Computed values

[r2SCAN+rVV10] clean Ge(001)-(2×1), reaction PH2C(CH3)3(g) → PH2* + C(CH3)3* (dissociative adsorption; the two halves go to the two atoms of one dimer) at whichever two nearby dimer atoms give the lowest path (bare Ge and bare Ge), slab model with a 2.56 nm² lateral cell: d(P-Ge) of the new bond, product = 2.35 angstrom, d(C-Ge) of the new bond, product = 2.01 angstrom